DFT results

## amorphous In-Zn oxide (In:Zn = 5:1), interstitial H (charge -1)
r2SCAN results
remark: not checked against measurements; a learned potential made the glass; without the cell's charged background, about 0.2 eV higher per unit of positive charge; with the core hole its sign may differ; some sites aren't minima in HSE06; some sites include a lasting rearrangement of the glass; most sites probably have a lower form
initial-state O 1s binding-energy shift (averaged over the O within 4 Å of the defect, relative to the same atoms without it, mean over 30 sites): -0.08 eV
initial-state O 1s binding-energy shift (averaged over the O within 4 Å of the defect, relative to the same atoms without it, lowest of 30 sites): -0.24 eV
initial-state O 1s binding-energy shift (averaged over the O within 4 Å of the defect, relative to the same atoms without it, highest of 30 sites): 0.19 eV

## amorphous In-Ga oxide (In:Ga = 2:1), O atom (bonded to 2 In and 2 Ga; 3.83 Å from the defect) at an O vacancy holding one H (charge -1; as H on metal; the missing O was bonded to 1 In and 2 Ga; nearest metals In at 1.7 Å, Ga at 1.9 Å, Ga at 2.4 Å, In at 3.2 Å and Ga at 3.4 Å)
r2SCAN results
remark: not checked against measurements; a learned potential made the glass; it may ionize in a larger cell; metals trap two of the electrons, and in HSE06 such forms are almost never as stable as charge +1; without the cell's charged background, about 0.2 eV higher per unit of positive charge; with the core hole its sign may differ
initial-state O 1s binding-energy shift (relative to its element's mean in the defect-free film): 0.06 eV
initial-state O 1s binding-energy shift (relative to the same atom without the defect): -0.03 eV

## amorphous In-Zn-O with In:Zn = 1:5, O atom (bonded to 4 Zn; 3.97 Å from the defect) at interstitial H (charge -1; as a hydroxyl; nearest metals Zn at 2.4 Å, Zn at 2.4 Å, Zn at 2.4 Å, Zn at 2.6 Å and Zn at 2.7 Å)
r2SCAN results
remark: not checked against measurements; a learned potential made the glass; metals trap two of the electrons, and in HSE06 such forms are almost never as stable as charge +1; includes a lasting rearrangement of the glass; without the cell's charged background, about 0.2 eV higher per unit of positive charge; with the core hole its sign may differ
initial-state O 1s binding-energy shift (relative to its element's mean in the defect-free film): 0.45 eV
initial-state O 1s binding-energy shift (relative to the same atom without the defect): 0.20 eV

## amorphous Ga-Zn-O with Ga:Zn = 5:1, O atom (bonded to 2 Ga and 1 Zn; 3.82 Å from the defect) at interstitial H (charge +1; as a hydroxyl; nearest metals Ga at 2.5 Å, Ga at 2.5 Å, Ga at 2.8 Å, Zn at 3.1 Å and Zn at 3.3 Å)
r2SCAN results
remark: not checked against measurements; a learned potential made the glass; without the cell's charged background, about 0.2 eV higher per unit of positive charge; with the core hole its sign may differ
initial-state O 1s binding-energy shift (relative to its element's mean in the defect-free film): -0.26 eV
initial-state O 1s binding-energy shift (relative to the same atom without the defect): 0.20 eV

## amorphous Ga-Zn-O with Ga:Zn = 1:5, O atom (bonded to 4 Zn; to 3 Zn without the defect; 2.68 Å from the defect) at interstitial H (charge -1; as H on metal; nearest metals Zn at 1.7 Å, Zn at 1.7 Å, Zn at 2.2 Å, Zn at 2.8 Å and Zn at 3.4 Å)
r2SCAN results
remark: not checked against measurements; a learned potential made the glass; usually not the lowest form at this charge; without the cell's charged background, about 0.2 eV higher per unit of positive charge; with the core hole its sign may differ
initial-state O 1s binding-energy shift (relative to its element's mean in the defect-free film): -0.48 eV
initial-state O 1s binding-energy shift (relative to the same atom without the defect): 0.00 eV

## amorphous Ga-Zn-O with Ga:Zn = 2:1, O atom (bonded to 3 Ga; 2.20 Å from the defect) at an O vacancy holding two H (charge +2; as one H on metal and a hydroxyl; the missing O was bonded to 2 Ga and 1 Zn; nearest metals Zn at 1.7 Å, Ga at 1.8 Å, Ga at 3.1 Å, Ga at 3.3 Å and Ga at 3.3 Å)
r2SCAN results
remark: not checked against measurements; a learned potential made the glass; includes a lasting rearrangement of the glass; without the cell's charged background, about 0.2 eV higher per unit of positive charge; with the core hole its sign may differ
initial-state O 1s binding-energy shift (relative to its element's mean in the defect-free film): 0.60 eV
initial-state O 1s binding-energy shift (relative to the same atom without the defect): 0.27 eV

## amorphous phase of In-Ga-Zn-O with 2:3:1 cation stoichiometry, O atom (bonded to 1 In and 3 Ga; 2.92 Å from the defect) at an O vacancy (charge 0; the missing O was bonded to 1 In, 1 Ga and 2 Zn; nearest metals Ga at 1.3 Å, Zn at 1.8 Å, Zn at 1.9 Å, In at 2.4 Å and In at 3.3 Å)
r2SCAN results
remark: not checked against measurements; a learned potential made the glass; with the core hole its sign may differ
initial-state O 1s binding-energy shift (relative to its element's mean in the defect-free film): 0.49 eV
initial-state O 1s binding-energy shift (relative to the same atom without the defect): -0.02 eV

## amorphous In-Ga oxide (In:Ga = 1:5), O atom (bonded to 1 In and 2 Ga; 3.99 Å from the defect) (the lower in shift of 2 such) at interstitial H (charge +1; as a hydroxyl; nearest metals Ga at 2.4 Å, Ga at 2.6 Å, Ga at 2.7 Å, In at 2.8 Å and In at 2.9 Å)
r2SCAN results
remark: not checked against measurements; a learned potential made the glass; without the cell's charged background, about 0.2 eV higher per unit of positive charge; with the core hole its sign may differ
initial-state O 1s binding-energy shift (relative to its element's mean in the defect-free film): -0.33 eV
initial-state O 1s binding-energy shift (relative to the same atom without the defect): 0.03 eV